{"formula": "gas-phase reaction GeH2F2 → GeHF2 + H", "xc": "ωB97M-V//PBE0-D3(BJ)", "bond-breaking enthalpy at 298 K [kJ/mol]": 345.0, "ΔrG (298 K, 1 bar) [kJ/mol]": 308, "ΔrG (500 K, 1 bar) [kJ/mol]": 282, "ΔrG (700 K, 1 bar) [kJ/mol]": 255}
{"formula": "gas-phase reaction RuCpMe(CO)2 → RuCp(CO)2 + Me", "xc": "ωB97M-V//PBE0-D3(BJ)", "remark": "not checked against measurements", "bond-breaking enthalpy at 298 K [kJ/mol]": 231.5, "ΔrG (298 K, 1 bar) [kJ/mol]": 182, "ΔrG (500 K, 1 bar) [kJ/mol]": 148, "ΔrG (700 K, 1 bar) [kJ/mol]": 115}
{"formula": "gas-phase reaction AlH2(SiH3) → AlH2 + SiH3", "xc": "r2SCAN-D4//PBE0-D3(BJ)", "remark": "not checked against measurements", "bond-breaking enthalpy at 298 K [kJ/mol]": 270.0}
{"formula": "the gas-phase reaction SiMe3(NHMe) → SiMe3 + NHMe", "xc": "PBE0-D3(BJ)", "remark": "not checked against measurements", "bond-breaking enthalpy at 298 K [kJ/mol]": 401.4, "ΔS of reaction at T = 298 K and p = 1 bar [J/(mol K)]": 168}
{"formula": "gas-phase reaction Zr(NMe2)3(OCH2CF3) → Zr(NMe2)3 + OCH2CF3", "xc": "CCSD(T)//PBE0-D3(BJ)", "remark": "not checked against measurements", "bond-breaking enthalpy at 298 K [kJ/mol]": 508.2}
{"formula": "gas-phase reaction IrF6 → IrF5 + F", "xc": "ωB97M-V//PBE0-D3(BJ)", "remark": "not checked against measurements", "bond-breaking enthalpy at 298 K [kJ/mol]": 284.7, "ΔrG (298 K, 1 bar) [kJ/mol]": 233, "ΔrG (500 K, 1 bar) [kJ/mol]": 198, "ΔrG (700 K, 1 bar) [kJ/mol]": 164}
{"formula": "gas-phase reaction BHI2 → BI2 + H", "xc": "ωB97M(2)//PBE0-D3(BJ)", "remark": "not checked against measurements", "bond-breaking enthalpy at 298 K [kJ/mol]": 426.6}
{"formula": "gas-phase reaction SiF3(OSiH3) → SiF3 + OSiH3", "xc": "CCSD(T)//PBE0-D3(BJ)", "remark": "not checked against measurements", "bond-breaking enthalpy at 298 K [kJ/mol]": 609.6}